1L Al2SSe2 (α-In2Se3 prototype, bottom→top S-Al-Se-Al-Se), relaxed from a polar seed structure with metal-anion tetrahedra below and octahedra above
functional: r2SCAN+rVV10
remark: not checked against measurements; another form is lower than the polar one
Al-Se distance for Al with 4 neighbors: 2.30 Å
Al-S distance for Al with 4 neighbors: 2.33 Å
minimum Al–Se distance for 6-fold coordinated Al: 2.45 Å
max d(Al-Se) for CN(Al) = 6: 2.66 Å